At the SevenNet-l3i5 (machine-learned potential) level, Mg3Ir2RuIn3 in P-62m (remark: without LO-TO splitting) shows a highest optical phonon frequency at Γ of 295 cm⁻¹.

According to HSE06, Sc4Co in I4/m has a N(E) within ~0.2 eV of E_F of 0.812 states/eV per atom, a C11 of 99.64 GPa, a C12 of 56.85 GPa, a C13 of 48.72 GPa, a C33 of 115.0 GPa and a C44 of 43.06 GPa.

At the HSE06 level, NbVW2 in Cmmm shows a formation energy of -0.07 eV/atom.

At the AM05 level, HfSn3S6Se2 in C2/m (remark: doubtful) shows a directionally averaged hole effective mass (harmonic mean) of 0.768 m0.

According to PET-MAD-S 1.6 (machine-learned potential), NbMoPt6Zn4 in I4/mmm has a B_0 of 181 GPa.

According to r²SCAN, Sr2ZnTe2F2 in P-4m2 has a formation energy of -2.54 eV/atom.

At the HSE06 level, GePb2C2Sn in I-4m2 shows a cell volume per atom of 21.9 Å³/atom.

At the LDA level, Zr3S5Te in P3m1 (+3% uniaxial strain along [11-20], other dimensions held) shows a N(E) within ~0.2 eV of E_F of 0.208 states/eV per atom, a total energy per atom referenced to zero strain of 7.074 meV atom⁻¹ and a longitudinal stress in uniaxial tension (+) or compression (−) of 3.415 GPa.